Simulation summary

crystal, space group, functional, remark, energy of mixing from CsPbBr3 and CsPbCl3 in the Pm-3m structure [meV/atom]
CsPbBr2Cl, #123, PBE, doubtful: the cell and its end members may not have kept one structure, 1.196
ordered CsPbBr1.5Cl1.5, #69, r2SCAN, doubtful: the cell and its end members may not have kept one structure, 2.319